Simulation summary

Formula	Symmetry	Theory	Square of the largest thickness-shear coupling factor k [%]	Largest effective transverse piezoelectric coefficient of a clamped film [C/m2]	Maximum piezoelectric energy-harvesting figure of merit (FOM) [GPa]
CdGaAsS	R3m, No. 160	r2SCAN	0.1	0.09	0.1
K2S5	P212121	r²SCAN+rVV10 and r²SCAN	0.3	0.07	0.09
CaAg<sub>2</sub>SiS<sub>4</sub>	I222, No. 23	r2SCAN	15.7	0.80	4.6
ordered Mg<sub>0.5</sub>Zn<sub>0.5</sub>SiAs<sub>2</sub>	I-4, No. 82	r2SCAN	0.1	0.08	0.1
CuFeTeO<sub>6</sub>	P4<sub>2</sub>nm, No. 102	r²SCAN+U and HSE06	0.3	0.29	0.56
AgHg2GaS4	I-42m	r2SCAN	11.9	0.80	4.0
CaCl2·6H2O	P321	r²SCAN+rVV10 and r²SCAN	0.2	0.06	0.06
ordered Ba<sub>0.5</sub>Sr<sub>0.5</sub>Y<sub>2</sub>O<sub>4</sub>	Pmc2<sub>1</sub>, No. 26	r2SCAN	0.3	0.29	0.44
Mg3HgS4	P-43m	r2SCAN	5.3	0.36	1.7
KBPO<sub>4</sub>F	Cc, No. 9	r2SCAN	0.8	0.19	0.77
MgIn2SnAs4	I-42m	r²SCAN+rVV10 and r²SCAN	0.0	0.01	0
Sr2MgP2	Cmc21	r²SCAN+rVV10 and r²SCAN	4.9	0.56	2.6
Ca2ScGaS5	Cmc21	r2SCAN	1.7	0.16	0.18
BaZnTe2O7	Ama2	r2SCAN	0.8	0.49	1.4
ordered Mg<sub>0.5</sub>Cd<sub>0.5</sub>Se	Cm, No. 8	r²SCAN+rVV10 and r²SCAN	3.4	0.27	1.0
calcium borohydride borate	Cmc2<sub>1</sub>, No. 36	r2SCAN	1.5	0.20	0.55